Simulation summary

Ta segregated at the Σ5 (210)[001] symmetric tilt grain boundary in bcc W, solute on the W site 2.4 Å away from the interface plane, boundary area of 0.90 nm² per solute atom by r2SCAN (remark: this method missed its lab check) → energy of the segregated solute minus that of the solute on a substitutional site in bulk W 0.10 eV